Computed values

r2SCAN+rVV10 with HSE06 band edges predicts that substitutional gallium on the bismuth site in BiSbTe3 (P2/m) (atomically ordered alloy) (remark: an unsure finite-size correction; spin-orbit coupling matters here, and is left out; a lower state may be missing; a charge may not be stable; this method missed its lab check) has a transition level ε(0/−1) measured from the VBM of 0.37 eV and a transition level ε(0/−1) measured down from the CBM of 0.23 eV. HSE06 gives Mg on Hf's site next to a vacancy of O in HfZrO4 (Pc) (an ordered alloy, in its lowest form at each charge) (remark: not checked against measurements) a transition level ε(0/−1) measured from the VBM of 4.44 eV, a ∂(ε(0/-1) − E_VBM)/∂P of 1 meV/GPa and a pressure coefficient of the (0/-1) transition level relative to the conduction band, as depth below the CBM of 10 meV/GPa. HSE06 gives substitutional iron on the magnesium site in ZnMgO2 (Pmc2_1) (atomically ordered alloy) (remark: less sure for a partly filled d or f shell; the host's gap may be too narrow; this method missed its lab check) a transition level ε(+1/0) measured from the VBM of 3.03 eV and a transition level ε(+1/0) measured down from the CBM of 0.83 eV. DD-r2SCAN predicts that a complex of substitutional germanium on the aluminum site and substitutional magnesium on the aluminum site in wurtzite AlN (P6_3mc) (energetically preferred configuration in each charge state) (remark: the pair may not be bound; not checked against measurements) has a transition level ε(0/−2) measured from the VBM of 5.81 eV, a ∂(ε(0/-2) − E_VBM)/∂P of 30 meV/GPa and a pressure coefficient of the (0/-2) transition level relative to the conduction band, as depth below the CBM of 14 meV/GPa. HSE06 gives a complex of substitutional germanium on the silicon site and substitutional phosphorus on the silicon site in beta-Si3N4 (P6_3/m) (energetically preferred configuration in each charge state) (remark: its two charges lie on unlike sites or axes; not checked against measurements) a transition level ε(+1/−1) measured from the VBM of 3.97 eV, a ∂(ε(+1/-1) − E_VBM)/∂P of 16 meV/GPa and a pressure coefficient of the (+1/-1) transition level relative to the conduction band, as depth below the CBM of -2 meV/GPa. HSE06 predicts that substitutional barium on the hafnium site in HfO2 (P4_2/nmc) (remark: the carriers may be the host's own; the host's gap may be too narrow) has a transition level ε(0/−2) measured from the VBM of 1.75 eV and a transition level ε(0/−2) measured down from the CBM of 4.59 eV. HSE06 predicts that substitutional silicon on the cadmium site in zinc-blende CdTe (remark: spin-orbit coupling matters here, and is left out; a charge may not be stable) has a transition level ε(+2/+1) measured from the VBM of 1.00 eV, a transition level ε(+2/+1) measured down from the CBM of 0.57 eV, a transition level ε(+1/0) measured from the VBM of 1.14 eV and a transition level ε(+1/0) measured down from the CBM of 0.44 eV. HSE06 gives Hf on Ge's site next to N on O's site in α-quartz GeO2 (P3121) (in its lowest form at each charge) (remark: the pair may not be bound; its two charges lie on unlike sites or axes; not checked against measurements) a transition level ε(0/−1) measured from the VBM of 3.62 eV, a ∂(ε(0/-1) − E_VBM)/∂P of 7 meV/GPa and a pressure coefficient of the (0/-1) transition level relative to the conduction band, as depth below the CBM of 49 meV/GPa. HSE06 gives a complex of substitutional germanium on the yttrium site and substitutional zirconium on the yttrium site in cubic Y2O3 (Ia-3) (energetically preferred configuration in each charge state) (remark: its two charges lie on unlike sites or axes; not checked against measurements) a transition level ε(0/−1) measured from the VBM of 4.84 eV, a ∂(ε(0/-1) − E_VBM)/∂P of 28 meV/GPa and a pressure coefficient of the (0/-1) transition level relative to the conduction band, as depth below the CBM of 1 meV/GPa. HSE06 predicts that Cd on C's site in Si2CN4 (Aea2) (remark: the host's gap may be too narrow) has a transition level ε(0/−2) measured from the VBM of 3.47 eV and a transition level ε(0/−2) measured down from the CBM of 2.32 eV. r2SCAN predicts that a nitrogen-on-oxygen antisite in sinoite (Si2N2O) (spin state with total moment 2 μB for defect charge +1 and 1 μB for defect charge 0, metastable form of the defect at charge 0) (remark: one charge would lose its carrier to a band; this method missed its lab check) has a transition level ε(+1/0) measured from the VBM of -0.11 eV and a transition level ε(+1/0) measured down from the CBM of 5.74 eV. HSE06 gives a complex of substitutional magnesium on the aluminum site and substitutional zinc on the aluminum site in alpha-Al2O3 (R-3c) (energetically preferred configuration in each charge state) (remark: its two charges lie on unlike sites or axes; not checked against measurements) a transition level ε(+1/0) measured from the VBM of 0.40 eV, a ∂(ε(+1/0) − E_VBM)/∂P of -8 meV/GPa and a pressure coefficient of the (+1/0) transition level relative to the conduction band, as depth below the CBM of 59 meV/GPa. HSE06 gives Bi on Si's site next to Zn on Si's site in diamond cubic Si (Fd-3m) (in its lowest form at each charge) a transition level ε(0/−1) measured from the VBM of 0.30 eV, a ∂(ε(0/-1) − E_VBM)/∂P of -4 meV/GPa and a pressure coefficient of the (0/-1) transition level relative to the conduction band, as depth below the CBM of -14 meV/GPa. G0W0 from r2SCAN + r2SCAN relaxation energies predicts that substitutional hydrogen on the phosphorus site in AlInP2 (P-4m2) (remark: not converged with the cell's size; not checked against measurements) has a transition level ε(+2/0) measured from the VBM of 0.81 eV and a transition level ε(0/−1) measured from the VBM of 1.89 eV. HSE06 + a hydrogenic model with r2SCAN's band mass gives interstitial Li in Al2SbAs (P-4m2) (an ordered alloy) (remark: a lower state may be missing; spin-orbit coupling matters here, and is left out; this method missed its lab check) a transition level ε(+1/0) measured from the VBM of 1.32 eV and a transition level ε(+1/0) measured down from the CBM of 0.02 eV. DD-RSH-CAM predicts that interstitial Pt in Al7BN8 (Cm) (an ordered alloy) (remark: a lower state may be missing; spin-orbit coupling matters here, and is left out; less sure for a partly filled d or f shell; this method missed its lab check) has a transition level ε(0/−2) measured from the VBM of 5.26 eV and a transition level ε(0/−2) measured down from the CBM of 0.63 eV. r2SCAN predicts that a complex of a carbon-on-silicon antisite and substitutional vanadium on the silicon site in 4H-SiC (energetically preferred configuration in each charge state) (remark: its two charges lie on unlike sites or axes; not checked against measurements) has a transition level ε(+1/0) measured from the VBM of 0.79 eV, a ∂(ε(+1/0) − E_VBM)/∂P of 8 meV/GPa and a pressure coefficient of the (+1/0) transition level relative to the conduction band, as depth below the CBM of -6 meV/GPa. DD-r2SCAN predicts that N on O's site next to Si on Zr's site in monoclinic ZrO2 (P21/c) (in its lowest form at each charge) (remark: not checked against measurements) has a transition level ε(+3/+2) measured from the VBM of 2.42 eV, a ∂(ε(+3/+2) − E_VBM)/∂P of 33 meV/GPa and a pressure coefficient of the (+3/+2) transition level relative to the conduction band, as depth below the CBM of -31 meV/GPa. HSE06 predicts that Ga on Si's site next to Zr on Si's site in alpha-quartz SiO2 (P3221) (net spin 2 μB at charge +1 and 1 μB at charge 0, in a metastable form at charge +1) (remark: the same atoms are lower as another defect) has a transition level ε(+1/0) measured from the VBM of 0.16 eV and a transition level ε(+1/0) measured down from the CBM of 7.67 eV. DD-RSH-CAM gives substitutional rhenium on the dysprosium site in C-type Dy2O3 (at the 8a Wyckoff position with 6 O nearest neighbours, average distance 2.28 Å) (remark: spin-orbit coupling matters here, and is left out; less sure for a partly filled d or f shell; the host's gap may be too wide) a transition level ε(+4/+3) measured from the VBM of 1.57 eV, a transition level ε(+4/+3) measured down from the CBM of 5.16 eV, a transition level ε(+3/+2) measured from the VBM of 2.38 eV, a transition level ε(+3/+2) measured down from the CBM of 4.35 eV, a transition level ε(+2/+1) measured from the VBM of 2.97 eV and a transition level ε(+2/+1) measured down from the CBM of 3.76 eV. HSE06 gives Re on Y's site in rhombohedral YOF (R-3m) (remark: spin-orbit coupling matters here, and is left out; less sure for a partly filled d or f shell; the host's gap may be too narrow) a transition level ε(+3/+2) measured from the VBM of 1.89 eV, a transition level ε(+3/+2) measured down from the CBM of 4.75 eV, a transition level ε(+2/+1) measured from the VBM of 3.79 eV, a transition level ε(+2/+1) measured down from the CBM of 2.85 eV, a transition level ε(−1/−2) measured from the VBM of 5.51 eV and a transition level ε(−1/−2) measured down from the CBM of 1.13 eV. r2SCAN with HSE06 band edges predicts that a gold interstitial defect in FeSi-type RuSi (remark: an unsure finite-size correction; a lower state may be missing; spin-orbit coupling matters here, and is left out; less sure for a partly filled d or f shell; a charge may not be stable; this method missed its lab check) has a transition level ε(+1/0) measured from the VBM of 0.38 eV, a transition level ε(+1/0) measured down from the CBM of 0.36 eV, a transition level ε(0/−1) measured from the VBM of 0.48 eV and a transition level ε(0/−1) measured down from the CBM of 0.26 eV. HSE06 predicts that a complex of substitutional silicon on the gallium site and the nitrogen self-interstitial in wurtzite GaN (energetically preferred configuration in each charge state) (remark: not checked against measurements) has a transition level ε(+1/0) measured from the VBM of 1.79 eV, a ∂(ε(+1/0) − E_VBM)/∂P of -4 meV/GPa and a pressure coefficient of the (+1/0) transition level relative to the conduction band, as depth below the CBM of 42 meV/GPa. DD-RSH-CAM predicts that a carbon interstitial defect in Zn3MgSe4 (P-43m) (atomically ordered alloy) (remark: a lower state may be missing; this method missed its lab check) has a transition level ε(+2/+1) measured from the VBM of 0.78 eV, a transition level ε(+2/+1) measured down from the CBM of 2.60 eV, a transition level ε(+1/0) measured from the VBM of 1.65 eV, a transition level ε(+1/0) measured down from the CBM of 1.72 eV, a transition level ε(0/−1) measured from the VBM of 2.52 eV and a transition level ε(0/−1) measured down from the CBM of 0.85 eV.